DFT results

| formula | system | theory | remark | result |
|---|---|---|---|---|
| bare W(110) | reaction Hf(MeCp)2Me(OMe) → Hf(MeCp)2(OMe)* + Me* (Hf(MeCp)2Me(OMe) = methoxo(methyl)bis(methylcyclopentadienyl)hafnium) at a full inhibitor layer of butanethiol (bound by BuSH → C4H9S* + ½ H2; 6.1 per nm²), less one molecule per cell,, 1.48 nm² cell, gas at 10 Pa | transition-state theory on r2SCAN+rVV10 | not checked against measurements; from a constrained structure, not a true saddle; the final products' energy is unknown; the reference layer relaxed to a lower form; with estimated vibrations | log10 of the net rate per site in s⁻¹, ignoring competing reactions (150 °C) -66.5; log10 of the net rate per site in s⁻¹, ignoring competing reactions (250 °C) -54.8; log10 of the net rate per site in s⁻¹, ignoring competing reactions (350 °C) -46.8 |
| bare Cu(111) | reaction Hf(NMe2)4 → C8H23HfN4* + H* (by C-H scission; Hf(NMe2)4 = tetrakis(dimethylamido)hafnium) at a full inhibitor layer of 1,3-diisopropylimidazol-2-ylidene (bound by IiPr → IiPr*; 1.3 per nm²), less one molecule per cell,, 1.48 nm² cell, gas at 10 Pa | transition-state theory on r2SCAN+rVV10 | not checked against measurements; an unconfirmed saddle; assumes that the H is carried off; no path to this product was searched; with estimated vibrations | log10 of the net rate per site in s⁻¹, ignoring competing reactions (150 °C) 2.8; log10 of the net rate per site in s⁻¹, ignoring competing reactions (250 °C) 1.6; log10 of the net rate per site in s⁻¹, ignoring competing reactions (350 °C) 0.5 |
| clean Ru(0001) | reaction [C6H6N]* + Hf(MeCp)2Me2 → Me* + [C6H6N]Hf(MeCp)2Me* (Hf(MeCp)2Me2 = dimethylbis(methylcyclopentadienyl)hafnium) at a full inhibitor layer of aniline (bound by aniline → C6H6N* + ½ H2; 1.9 per nm²), less one molecule per cell,, surface cell area 1.57 nm², p = 10 Pa | transition-state theory on r2SCAN+rVV10 | not checked against measurements; from a constrained structure, not a true saddle; the product can fall back, so it assumes a further step that takes 1 s; the true top may be higher; with estimated vibrations | log10 of the net rate per site in s⁻¹, ignoring competing reactions (150 °C) -5.7; log10 of the net rate per site in s⁻¹, ignoring competing reactions (250 °C) -4.4; log10 of the net rate per site in s⁻¹, ignoring competing reactions (350 °C) -3.5 |
| amorphous InGaZnO4 with 6.9 OH/nm² | reaction [C6H5N]H* + Ru(EtCp)2 → [C6H5N]Ru(EtCp)* + EtCpH (Ru(EtCp)2 = bis(ethylcyclopentadienyl)ruthenium) at a full inhibitor layer of aniline (bound by aniline + OH* → C6H6N* + H2O; 4.3 per nm²), less one molecule per cell,, surface cell area 1.16 nm², p = 10 Pa | transition-state theory on HSE06-D3(BJ)//r2SCAN+rVV10 | not checked against measurements; a higher saddle may lie on the way; crowded by its periodic images; one patch of a glass that a learned potential made; the slab has a lower form; with estimated vibrations | log10 of the net rate per site in s⁻¹, ignoring competing reactions (150 °C) -46.3; log10 of the net rate per site in s⁻¹, ignoring competing reactions (250 °C) -37.8; log10 of the net rate per site in s⁻¹, ignoring competing reactions (350 °C) -32.0 |
| aminated monoclinic HfO2(001), with 3.8 bridging NH2 and 3.8 bridging OH per nm² | reaction [C6H6N]* + MoO2Cl2 → Cl* + [C6H6N]MoO2Cl at a full inhibitor layer of aniline (bound by aniline + NH2* → C6H6N* + NH3; 3.8 per nm²), less one molecule per cell,, 1.06 nm² cell, gas at 10 Pa | transition-state theory on optB88-vdW//r2SCAN+rVV10 | not checked against measurements; in the adsorbed product the ligand only bridges to the surface; no saddle was found; the products lie above the transition state; the slab has a lower form; with estimated vibrations | log10 of the net rate per site in s⁻¹, ignoring competing reactions (250 °C) 0.2; log10 of the net rate per site in s⁻¹, ignoring competing reactions (400 °C) 1.3; log10 of the net rate per site in s⁻¹, ignoring competing reactions (550 °C) 1.9 |
| hydroxylated wurtzite ZnO(0001), with 5.6 bridging OH per nm² | reaction RuCp2 → Ru(C5H5)* + C5H5* (RuCp2 = bis(cyclopentadienyl)ruthenium), 1.08 nm² cell, gas at 10 Pa | transition-state theory on optB88-vdW//r2SCAN+rVV10 | r2SCAN+rVV10 missed its lab check on sticking probabilities; crowded by its periodic images; from a constrained structure, not a true saddle; the polar slab has an unscreened field; the product can fall back, so it assumes a further step that takes 1 s; with estimated vibrations | log10 of the net rate per site in s⁻¹, ignoring competing reactions (150 °C) -19.2; log10 of the net rate per site in s⁻¹, ignoring competing reactions (250 °C) -18.2; log10 of the net rate per site in s⁻¹, ignoring competing reactions (350 °C) -17.5; log10 of the net rate per site in s⁻¹, ignoring competing reactions (450 °C) -16.9 |
| bare Mo(110) | reaction Ta(NtBu)(NMe2)3 → Ta(NtBu)(NMe2)2* + NMe2* (Ta(NtBu)(NMe2)3 = (tert-butylimido)tris(dimethylamido)tantalum) at a full inhibitor layer of (dimethylamino)trimethylsilane (bound by SiMe3(NMe2) → SiC5H14N* + ½ H2; 2.0 per nm²), 1.54 nm² cell, gas at 10 Pa | transition-state theory on optB88-vdW//r2SCAN+rVV10 | not checked against measurements; from a constrained structure, not a true saddle; the inhibitors move aside, over an unknown barrier; the product can fall back, so it assumes a further step that takes 1 s; with estimated vibrations | log10 of the net rate per site in s⁻¹, ignoring competing reactions (150 °C) -30.9; log10 of the net rate per site in s⁻¹, ignoring competing reactions (250 °C) -28.6; log10 of the net rate per site in s⁻¹, ignoring competing reactions (350 °C) -27.0 |
| pristine C54-TiSi2(001) | reaction MoCl5 → MoCl4* + Cl* at a full inhibitor layer of aniline (bound by aniline → C6H6N* + H*; 4.5 per nm²), surface cell area 1.57 nm², p = 10 Pa | transition-state theory on optB88-vdW//r2SCAN+rVV10 | not checked against measurements; from a constrained structure, not a true saddle; its electronic state is in doubt; other bonds change too; the adsorbed precursor is ionized, so this holds only at about one per cell; the inhibitors move aside, over an unknown barrier; the product can fall back, so it assumes a further step that takes 1 s; the slab has a lower form; the top may be a constrained point on the way into the layer; with estimated vibrations | log10 of the net rate per site in s⁻¹, ignoring competing reactions (250 °C) -18.8; log10 of the net rate per site in s⁻¹, ignoring competing reactions (400 °C) -15.2 |
| bare cubic TaN(100), distorted | reaction [C2H3O2]* + HfCl4 → Cl* + [C2H3O2]HfCl3* at a full inhibitor layer of acetic acid (bound by AcOH → C2H3O2* + ½ H2; 5.2 per nm²), surface cell area 1.54 nm², p = 10 Pa | transition-state theory on optB88-vdW//r2SCAN+rVV10 | not checked against measurements; in the adsorbed product the ligand only bridges to the surface; its electronic state is in doubt; the ideal slab's distortion is peculiar to this cell; the product can fall back, so it assumes a further step that takes 1 s; with estimated vibrations | log10 of the net rate per site in s⁻¹, ignoring competing reactions (150 °C) -7.6; log10 of the net rate per site in s⁻¹, ignoring competing reactions (250 °C) -6.6; log10 of the net rate per site in s⁻¹, ignoring competing reactions (350 °C) -7.4 |
| clean TiN(100) | reaction [C3H7O]* + Ru(tmm)(CO)3 → [C3H7O]Ru(tmm)(CO)2* + CO (Ru(tmm)(CO)3 = tricarbonyl(trimethylenemethane)ruthenium) at a full inhibitor layer of isopropanol (bound by iPrOH → C3H7O* + ½ H2; 5.0 per nm²), less one molecule per cell,, surface cell area 1.78 nm², p = 10 Pa | transition-state theory on optB88-vdW//r2SCAN+rVV10 | not checked against measurements; from a constrained structure, not a true saddle; its electronic state is in doubt; other bonds change too; the final products' energy is unknown; with estimated vibrations | log10 of the net rate per site in s⁻¹, ignoring competing reactions (150 °C) -38.9; log10 of the net rate per site in s⁻¹, ignoring competing reactions (250 °C) -31.9; log10 of the net rate per site in s⁻¹, ignoring competing reactions (350 °C) -27.1 |
| disordered RuO2 layer on Ru(0001), with 3.8 OH per nm² (a model of ruthenium's native oxide) | reaction [C4H10O3P]H* + Ru(EtCp)2 → [C4H10O3P]Ru(EtCp)* + EtCpH (Ru(EtCp)2 = bis(ethylcyclopentadienyl)ruthenium) at a full inhibitor layer of butylphosphonic acid (bound by BuPO3H2 + OH* → PC4H10O3* + H2O; 3.8 per nm²), 1.57 nm² cell, gas at 10 Pa | transition-state theory on optB88-vdW//r2SCAN+rVV10 | not checked against measurements; a spectator ligand has slipped on or left its metal; from a constrained structure, not a true saddle; its electronic state is in doubt; one patch of a glass that a learned potential made; with estimated vibrations | log10 of the net rate per site in s⁻¹, ignoring competing reactions (150 °C) -20.4; log10 of the net rate per site in s⁻¹, ignoring competing reactions (250 °C) -16.7; log10 of the net rate per site in s⁻¹, ignoring competing reactions (350 °C) -14.1 |
| methylated amorphous SiO2 (a model of SiOCH), with 2.8 Si-CH3 and 1.4 OH per nm² | reaction O-H* + Cu(dmap)2 → O-Cu(dmap)* + Hdmap (Cu(dmap)2 = bis(1-dimethylamino-2-propoxo)copper) at a full inhibitor layer of (dimethylamino)trimethylsilane (bound by SiMe3(NMe2) + H* → SiC3H9* + C2H7N; 0.7 per nm²), 1.45 nm² cell, gas at 10 Pa | transition-state theory on HSE06-D3(BJ)//r2SCAN+rVV10 | not checked against measurements; one patch of a glass that a learned potential made; the slab may have a lower form; with estimated vibrations | log10 of the net rate per site in s⁻¹, ignoring competing reactions (150 °C) -1.4; log10 of the net rate per site in s⁻¹, ignoring competing reactions (250 °C) -0.4; log10 of the net rate per site in s⁻¹, ignoring competing reactions (350 °C) -0.4 |
| non-crystalline TiO2 with 4.1 OH groups per square nanometre and Mo(=NtBu)2(NMe2) grafted onto O by dimethylamine elimination between Mo(=NtBu)2(NMe2)2 and a surface O-H group | reaction Mo(NtBu)2(NMe2)* + H2 → MoH(NtBu)(NHtBu)(NMe2)* (with further changes of bonds), surface cell area 1.46 nm², p = 10 Pa | transition-state theory on HSE06-D3(BJ)//r2SCAN+rVV10 | not checked against measurements; one patch of a glass that a learned potential made; other bonds change too; the precursor's own reaction is doubtful; the product can fall back, so it assumes a further step that takes 1 s; with estimated vibrations | log10 of the net rate per site in s⁻¹, ignoring competing reactions (150 °C) -1.7; log10 of the net rate per site in s⁻¹, ignoring competing reactions (250 °C) -1.4; log10 of the net rate per site in s⁻¹, ignoring competing reactions (350 °C) -2.9; log10 of the net rate per site in s⁻¹, ignoring competing reactions (450 °C) -4.1 |
| amorphous Al2O3 with 7.2 OH per nm² | reaction [C2H5O]* + Mo(NtBu)2(NMe2)2 → NMe2* + [C2H5O]Mo(NtBu)2(NMe2) (Mo(NtBu)2(NMe2)2 = bis(tert-butylimido)bis(dimethylamido)molybdenum) at a full inhibitor layer of ethanol (bound by EtOH + OH* → C2H5O* + H2O; 5.4 per nm²), less one molecule per cell,, 1.11 nm² cell, gas at 10 Pa | transition-state theory on HSE06-D3(BJ)//r2SCAN+rVV10 | not checked against measurements; crowded by its periodic images; from a constrained structure, not a true saddle; in the adsorbed product the ligand only bridges to the surface; one patch of a glass that a learned potential made; the constraint may raise the top; the slab has a lower form; with estimated vibrations | log10 of the net rate per site in s⁻¹, ignoring competing reactions (150 °C) -17.7; log10 of the net rate per site in s⁻¹, ignoring competing reactions (250 °C) -15.4; log10 of the net rate per site in s⁻¹, ignoring competing reactions (350 °C) -13.8 |
| hydroxylated m-ZrO2(-111) with 4.5 bridging OH/nm² | reaction O-H* + MoO2Cl2 → O-MoO2Cl* + HCl at a full inhibitor layer of butanethiol (bound by BuSH + OH* → C4H9S* + H2O; 3.0 per nm²), surface cell area 1.33 nm², p = 10 Pa | transition-state theory on r2SCAN+rVV10 | not checked against measurements; from a constrained structure, not a true saddle; the products lie above the transition state; the separated products may be too high; with estimated vibrations | log10 of the net rate per site in s⁻¹, ignoring competing reactions (250 °C) 1.3; log10 of the net rate per site in s⁻¹, ignoring competing reactions (400 °C) 3.8 |
| clean Co(0001) | reaction Ru(EtCp)2 → C14H17Ru* + H* (by C-H scission; Ru(EtCp)2 = bis(ethylcyclopentadienyl)ruthenium) at a full inhibitor layer of butylphosphonic acid (bound by BuPO3H2 → PC4H10O3* + ½ H2; 5.4 per nm²), surface cell area 1.47 nm², p = 10 Pa | transition-state theory on optB88-vdW//r2SCAN+rVV10 | not checked against measurements; a structure isn't fully relaxed; a surface atom is drawn up, over an unknown barrier; from a constrained structure, not a true saddle; the final products' energy is unknown; the inhibitors move aside, over an unknown barrier; with estimated vibrations | log10 of the net rate per site in s⁻¹, ignoring competing reactions (150 °C) -59.8; log10 of the net rate per site in s⁻¹, ignoring competing reactions (250 °C) -48.6; log10 of the net rate per site in s⁻¹, ignoring competing reactions (350 °C) -41.0 |
| silicon (100) surface, 2×1 dimer reconstruction, with one chlorine atom on each dimer atom | reaction Cl* + Si3H8 → SiH3* + SiH2(SiH3)Cl, surface cell area 1.18 nm², p = 10 Pa | transition-state theory on r2SCAN+rVV10 | this method missed its lab check on sticking probabilities; a higher saddle may lie on the way; a lower path may exist; other bonds change too; the saddle covers only part of the step | log10 of the net rate per site in s⁻¹, ignoring competing reactions (150 °C) -18.5; log10 of the net rate per site in s⁻¹, ignoring competing reactions (250 °C) -15.3; log10 of the net rate per site in s⁻¹, ignoring competing reactions (350 °C) -13.1; log10 of the net rate per site in s⁻¹, ignoring competing reactions (450 °C) -11.5 |
| amorphous Si2N2O with 1.7 NH2, 3.4 OH and 3.4 NH per nm² | reaction N-H* + RuCp2 → N-Ru(C5H5)* + CpH (RuCp2 = bis(cyclopentadienyl)ruthenium), 1.18 nm² cell, gas at 10 Pa | transition-state theory on optB88-vdW//r2SCAN+rVV10 | r2SCAN+rVV10 missed its lab check on sticking probabilities; its edge-sharing tetrahedra may be unusually reactive; one patch of a glass that a learned potential made; the product can fall back, so it assumes a further step that takes 1 s; the slab has a lower form; with estimated vibrations | log10 of the net rate per site in s⁻¹, ignoring competing reactions (150 °C) -22.3; log10 of the net rate per site in s⁻¹, ignoring competing reactions (250 °C) -17.2; log10 of the net rate per site in s⁻¹, ignoring competing reactions (350 °C) -13.7; log10 of the net rate per site in s⁻¹, ignoring competing reactions (450 °C) -11.1 |
| clean Rh(111) | reaction MoCl5 → MoCl4* + Cl* at a full inhibitor layer of butanethiol (bound by BuSH → C4H9S* + ½ H2; 7.0 per nm²), less one molecule per cell,, surface cell area 0.99 nm², p = 10 Pa | transition-state theory on optB88-vdW//r2SCAN+rVV10 | not checked against measurements; an inhibitor lifts off the surface, over an unknown barrier; each molecule is taken to wait as the bound ion; from a constrained structure, not a true saddle; includes a rearrangement of the surface; its electronic state is in doubt; r2SCAN+rVV10's magnetism here may be an artefact; the adsorbed precursor is ionized, so this holds only at about one per cell; the inhibitors move aside, over an unknown barrier; the reference layer relaxed to a lower form; the top may be a constrained point on the way into the layer; with estimated vibrations | log10 of the net rate per site in s⁻¹, ignoring competing reactions (250 °C) -25.7; log10 of the net rate per site in s⁻¹, ignoring competing reactions (400 °C) -20.0; log10 of the net rate per site in s⁻¹, ignoring competing reactions (550 °C) -16.5 |
| clean Pt(111) | reaction MoO2(acac)2 → C10H13MoO6* + H* (by C-H scission; MoO2(acac)2 = bis(acetylacetonato)dioxomolybdenum), surface cell area 1.67 nm², p = 10 Pa | transition-state theory on optB88-vdW//r2SCAN+rVV10 | r2SCAN+rVV10 missed its lab check on sticking probabilities; assumes that the H is carried off; its electronic state is in doubt | log10 of the net rate per site in s⁻¹, ignoring competing reactions (150 °C) 4.2; log10 of the net rate per site in s⁻¹, ignoring competing reactions (250 °C) 4.1; log10 of the net rate per site in s⁻¹, ignoring competing reactions (350 °C) 4.0; log10 of the net rate per site in s⁻¹, ignoring competing reactions (450 °C) 3.4 |